Calculated properties

compound & case & theory & remark & reaction energy for dissociation at 0 K [eV] \\
\hline
gas-phase dissociation SiH2(nPr)⁻ → SiH2 + nPr⁻ & - & ωB97M-V//ωB97X-D3(BJ) & not checked against measurements & 3.86 \\
the gas-phase dissociation NHEt⁺ (rearranged) → NEt⁺ (rearranged) + H & parent molecule: ethylaminyl radical & ωB97M-V//ωB97X-D3(BJ) & not checked against measurements & 5.22 \\
gas-phase dissociation Sn(OH)(acac)⁺ → Sn(OH)⁺ + acac & acac: acetylacetonato & ωB97M-V//ωB97X-D3(BJ) & not checked against measurements & 2.48 \\
gas-phase dissociation AlBr3(OMe2)⁻ (in loosely held pieces) → AlBr3⁻ + Me2O & - & ωB97M-V//ωB97X-D3(BJ) & not checked against measurements & 0.20 \\
gas-phase dissociation GaCpMe⁻ (rearranged) → GaCp + CH3⁻ & - & ωB97M-V//ωB97X-D3(BJ) & not checked against measurements & 1.85 \\
gas-phase reaction Co(CO)(NO)(PH$_{3}$)⁻ → Co(CO)(PH$_{3}$)⁻ + NO & - & ωB97M-V//ωB97X-D3(BJ) & not checked against measurements; spin-contaminated; a ground state's spin is unsure; a structure keeps a stray imaginary mode & 2.60 \\
gas-phase dissociation Si(nPr)Cl⁻ → SiCl⁻ + nPr & - & ωB97M-V//ωB97X-D3(BJ) & not checked against measurements & 2.74 \\
OH elimination from gaseous P(OH)$_{2}$⁺ yielding P(OH)⁺ & - & ωB97M-V//ωB97X-D3(BJ) & not checked against measurements & 5.41 \\